Task: estimate the mBEEF result for the (100) facet of Ta3NbV in C2/m, no. 12 (film 19.8 angstroms in thickness) (remark: doubtful: it includes the strain energy of another functional's geometry).
Answer: surface energy 2.60 J/m²

Q: What does GGA-PBEsol give for the (100) facet of PdAu4Ag3 in I4/mmm, no. 139 (film 4.0 angstroms in thickness)?
A: The surface energy is 1.29 J/m².

Q: What does BEEF-vdW give for the (11-20) facet of CaLa2Ir in R-3m, no. 166 (film 8.3 angstroms in thickness) (remark: doubtful: it includes the strain energy of another functional's geometry)?
A: The surface energy is 0.79 J/m².

Task: estimate the PET-OMAD-S (machine-learned potential) result for the (111) facet of Ti3Sb in Pm-3m, no. 221 (film 7.1 angstroms in thickness).
Answer: surface energy 1.43 J/m²

Q: What does HSE06 hybrid DFT give for the (010) surface of WCo5Pt6 in Cmmm (17.0 Å film) (remark: doubtful: it includes the strain energy of another functional's geometry)?
A: The surface energy is 2.03 J/m².

Q: What does r²SCAN+D4 give for the (100) surface of CaAl2Te4 in P4/nbm (4.0 Å film) (remark: doubtful: it includes the strain energy of another functional's geometry)?
A: The surface energy is 0.27 J/m².

Q: What does GGA-PBEsol give for the (110) surface of MnCo5 in P4/mmm (5.2 Å film)?
A: The surface energy is 3.08 J/m².

Task: estimate the SevenNet-0 (machine-learned potential) result for the (110) surface of Fe3Pt2Ni5 in P4/mmm (3.7 Å film).
Answer: surface energy 1.86 J/m²

Task: estimate the BEEF-vdW result for the (101) facet of Y5Ir4Ni in P4/mmm, no. 123 (film 9.8 angstroms in thickness) (remark: doubtful: it includes the strain energy of another functional's geometry).
Answer: surface energy 1.88 J/m²

Q: What does HSE06 hybrid DFT give for the (110) facet of SrPS4 in P-1, no. 2 (film 10.8 angstroms in thickness)?
A: The surface energy is 0.02 J/m².

Q: What does DFT-LDA give for the (001) surface of Au4Ag3In2 in C2/m (8.4 Å film) (remark: doubtful: it includes the strain energy of another functional's geometry)?
A: The surface energy is 1.22 J/m².

Q: What does r²SCAN+SOC give for the (10-10) facet of Ca2SnTe3 in P-3m1, no. 164 (film 11.6 angstroms in thickness) (remark: doubtful: it includes the strain energy of another functional's geometry)?
A: The surface energy is 0.66 J/m².

Task: estimate the r2SCAN meta-GGA result for the (110) facet of CrMn2Si in P4/mmm, no. 123 (film 3.9 angstroms in thickness) (remark: doubtful).
Answer: surface energy 1.17 J/m²

Task: estimate the r²SCAN+SOC result for the (010) facet of α-OsP4 (film 4.7 angstroms in thickness) (remark: doubtful: it includes the strain energy of another functional's geometry).
Answer: surface energy 1.55 J/m²

Q: What does HSE06 hybrid DFT give for the (100) facet of TaCo5 in Cmmm, no. 65 (film 3.6 angstroms in thickness) (remark: doubtful: it includes the strain energy of another functional's geometry)?
A: The surface energy is 1.93 J/m².

Task: estimate the vdW-DF-cx result for the (110) surface of FeB-type TiSi in Pnma (4.7 Å film) (remark: doubtful: it includes the strain energy of another functional's geometry).
Answer: surface energy 2.19 J/m²

Task: estimate the r²SCAN+rVV10 result for the (100) facet of HfNiGe2 in Pmn2_1, no. 31 (film 5.8 angstroms in thickness) (remark: doubtful: it includes the strain energy of another functional's geometry).
Answer: surface energy 1.59 J/m²

Q: What does mBEEF give for the (110) facet of CaYAuSn in F-43m, no. 216 (film 12.9 angstroms in thickness) (remark: doubtful: it includes the strain energy of another functional's geometry)?
A: The surface energy is 0.68 J/m².

Task: estimate the r²SCAN+D3(BJ)-ATM result for the (010) facet of Ga2Al3AsSb4 in Cm, no. 8 (film 6.4 angstroms in thickness).
Answer: surface energy 0.76 J/m²

Task: estimate the DFT-LDA result for the (101) facet of Ti4Fe in I4/m, no. 87 (film 11.0 angstroms in thickness) (remark: doubtful: it includes the strain energy of another functional's geometry).
Answer: surface energy 2.45 J/m²

Q: What does PET-MAD-S 1.6 (machine-learned potential) give for the (100) facet of LaRu2GeN in Cmcm, no. 63 (film 7.9 angstroms in thickness)?
A: The surface energy is 1.72 J/m².

Q: What does DFT-LDA give for the (100) facet of LaNiAgSi2 in P4/nmm, no. 129 (film 6.3 angstroms in thickness) (remark: doubtful: it includes the strain energy of another functional's geometry)?
A: The surface energy is 1.66 J/m².

Task: estimate the r2SCAN meta-GGA result for the (100) facet of Pt5Cu2Ga in Pbam, no. 55 (film 10.7 angstroms in thickness).
Answer: surface energy 1.94 J/m²

Task: estimate the HSE06 hybrid DFT result for the (10-10) facet of Rh2Al3 in P-3m1, no. 164 (film 10.8 angstroms in thickness) (remark: doubtful: it includes the strain energy of another functional's geometry).
Answer: surface energy 2.01 J/m²

Q: What does r2SCAN meta-GGA give for the (101) surface of BaMgAu in P4/nmm (15.9 Å film)?
A: The surface energy is 0.66 J/m².

Task: estimate the PET-MAD-S 1.6 (machine-learned potential) result for the (110) facet of SrPt2In3 in Cmcm, no. 63 (film 13.5 angstroms in thickness).
Answer: surface energy 0.92 J/m²

Q: What does vdW-DF-cx give for the (110) facet of ScNiSn in F-43m, no. 216 (film 10.8 angstroms in thickness) (remark: doubtful: it includes the strain energy of another functional's geometry)?
A: The surface energy is 1.52 J/m².

Task: estimate the WC result for the (010) surface of Mg5CdS6 in C2/m (16.6 Å film) (remark: doubtful: it includes the strain energy of another functional's geometry).
Answer: surface energy 1.07 J/m²

Q: What does HSE12 give for the (001) facet of CoPSe in Pbca, no. 61 (film 16.6 angstroms in thickness) (remark: doubtful: it includes the strain energy of another functional's geometry)?
A: The surface energy is 0.71 J/m².

Task: estimate the GGA-PBEsol result for the (110) facet of AcOH in F-43m, no. 216 (film 10.3 angstroms in thickness).
Answer: surface energy 0.75 J/m²

Q: What does SevenNet-0 (machine-learned potential) give for the (001) facet of Cr2Fe in Fmmm, no. 69 (film 11.9 angstroms in thickness)?
A: The surface energy is 2.07 J/m².

Q: What does HISS give for the (110) facet of CrRu2Zn in P4/mmm, no. 123 (film 6.1 angstroms in thickness) (remark: doubtful: it includes the strain energy of another functional's geometry)?
A: The surface energy is 3.03 J/m².